Calculated properties

the reaction CH2OH* → CHOH* + H* on Ir(100) / harmonic transition-state theory on optB88-vdW//rev-vdW-DF2 (remark: the same calculation in rev-vdW-DF2 missed its lab check on barriers; the saddle is mainly another motion than the bond's breaking) / log10 k_fwd (s⁻¹) at 200 °C 10.3 / log10 k_fwd (s⁻¹) at 300 °C 10.8 / log10 k_fwd (s⁻¹) at 400 °C 11.2 / lg(k_rev/s⁻¹) at 300 °C, site-normalised, unit coverages 5.2
SiBrCl2(ads) → SiBrCl(ads) + Cl(ads) on tetragonal MoSi2(110) (Mo/Si termination) / harmonic transition-state theory on r2SCAN+rVV10//rev-vdW-DF2 (remark: the same calculation in rev-vdW-DF2 missed its lab check on barriers) / log10 k_fwd (s⁻¹) at 200 °C 11.0 / log10 k_fwd (s⁻¹) at 300 °C 11.3 / log10 k_fwd (s⁻¹) at 400 °C 11.5 / lg(k_rev/s⁻¹) at 300 °C, site-normalised, unit coverages 8.6
adsorbed CH2CCHNCH2 → adsorbed CH2CCHNCH + adsorbed H on θ-CuAl2(101) with Al/Cu termination / r2SCAN+rVV10//rev-vdW-DF2 (remark: the same calculation in rev-vdW-DF2 missed its lab check) / forward barrier Ea,fwd, referenced to the adsorbed reactant 1.09 eV / transition-state energy relative to the gas-phase reactant -1.87 eV
the gas-phase ligand exchange Al(C2H5)F2 + Zn(C2H5)2 → Al(C2H5)2F + Zn(C2H5)F / PBE0-D3(BJ)//ωB97X-D3(BJ) (remark: not checked against measurements) / enthalpy of reaction at 298 K 72.8 kJ mol⁻¹
rearranged configuration of a-SiO2 with free surface OH after HF adsorption at 4.1 molecules/nm², removal of one surface atom as SiF4(g), 1.45 nm² supercell / rev-vdW-DF2//r2SCAN+rVV10 (remark: not checked against measurements; a rebuilt layer, which a real surface needn't reach; an upper bound; one patch of a glass that a learned potential made) / lowest removal energy found among the sites, with any ligands supplied by the surface 5.82 eV
Cl adatom on the Ni-terminated (100) facet of δ-Ni2Si, with lattice parameters b < a < c and 2.9 PF3 per nm² preadsorbed, supercell area of 1.05 nm² / optB88-vdW//rev-vdW-DF2 (remark: the same calculation in rev-vdW-DF2 missed its lab check on clean surfaces) / ΔE_ads (negative for stable adsorption) -3.46 eV / coverage-induced change in adsorption energy from the clean surface (positive if weaker) 0.05 eV
amorphous Ga-Zn oxide (Ga:Zn = 1:2), O atom (bonded to 1 Ga and 2 Zn at 1.83 to 1.96 Å) (the higher in coupling of 2 such), defect-free, quenched sample 7 / r2SCAN with semicore states (remark: such values missed their lab check; a learned potential made the glass) / ¹⁷O quadrupole coupling C_Q (eQV_zz/h) 4.77 MHz
substitutional N on the O site near the interface of Al2O3 on Al0.25Ga0.75N(0001), 1.0 Å into amorphous Al2O3 from interface 1, Ga face (0001) of Al0.25Ga0.75N against Al2O3, site bonded to 2 Al + 1 Ga / r²SCAN (remark: one site in one model; the same calculation in HSE06 missed its lab check) / (0/-1) charge transition level above the VBM of Al0.25Ga0.75N 1.87 eV